Q: What does r²SCAN give for ScRh5 [#65] (remark: metallic, and in good metals electrons carry most of the heat)?
A: The ratio of bulk modulus to shear modulus is 1.98, the longitudinal elastic wave velocity (v_l) is 5.92 km/s, the transverse speed of sound is 3.25 km/s, the Debye sound velocity v_D is 3.62 km/s, the Debye temperature is 442 K and the minimum lattice thermal conductivity is 1.2 W/mK.

Task: estimate the r²SCAN result for Na3ScU2N6 [#12].
Answer: mean atomic volume 14.0 A^3/atom